Computed values

Formula  System  Functional  Remark  Post-adsorption work function φ [eV]
(111) surface of iridium with 25% of its fcc hollows occupied by oxygen in a 2×2 superstructure  intact adsorbed MoF6, 0.98 nm⁻² coverage  r2SCAN on r2SCAN+rVV10 geometries  partly dissociated, with a bond stretched by over 18%; a bond of the surface opens  7.10
uncovered (110) face of tungsten  reacted TaCl5 (split into Cl4Ta (on W) and Cl (on W)), 0.88 nm⁻² coverage  r2SCAN on r2SCAN+rVV10 geometries  other products may be lower  4.77
bare Mo(110)  intact adsorbed MoO2Cl2, coverage 0.89 per nm²  r2SCAN on r2SCAN+rVV10 geometries  partly dissociated, with a bond stretched by over 18%; at best metastable, as a reacted form is lower  4.47
TiN(111), with a full layer of O in the places of the next N, and H on one O in three  intact adsorbed MoCl5, coverage 1.08 per nm²  r2SCAN on r2SCAN+rVV10 geometries  an idealized termination; may be in another magnetic state; a bond of the surface opens  5.81
bare NiAl(110)  intact adsorbed CH2, coverage 1.08 per nm²  r2SCAN on r2SCAN+rVV10 geometries  -  4.57
clean NiSi(010) surface (indexed in Pnma with b as the shortest axis)  reacted Pt(MeCp)Me3 (split into C8H13Pt (on Si) and CH3 (on Si)), 0.89 nm⁻² coverage  r2SCAN on r2SCAN+rVV10 geometries  the thin slab distorts; the surface is metastable, as it has a lower form; other products may be lower  3.65
uncovered (0001) face of ruthenium  reacted Sn(NMe2)4 (split into C6H18N3Sn (on Ru) and C2H6N (on Ru)), 0.99 nm⁻² coverage  r2SCAN on r2SCAN+rVV10 geometries  other products may be lower  3.36
CoSi2(111) without adsorbates, its outer trilayer consisting of one Co plane between two Si planes  reacted AlHMe2 (split into CH3Al (on Co and Si), H (on Co and Si) and CH3 (on Si)), 0.91 nm⁻² coverage  r2SCAN on r2SCAN+rVV10 geometries  other products may be lower  4.85
clean (110)-oriented RuAl surface  reacted AsH3 (split into AsH (on Al and Ru) and 2 × H (on Ru)), 1.00 nm⁻² coverage  r2SCAN on r2SCAN+rVV10 geometries  other products may be lower  4.79